Computed values

Task: estimate the r2SCAN result for Zr2VAl3 (R-3m).
Answer: largest atomic moment 2.08 μB, magnetisation 0.00 T, size of the spin polarisation at Fermi level 0.00 % and lead of parallel spins over the best other order -346 meV per magnetic atom

Q: What does r2SCAN give for Ba3ZnGe2 (Pnma)?
A: The bulk modulus is 27 GPa.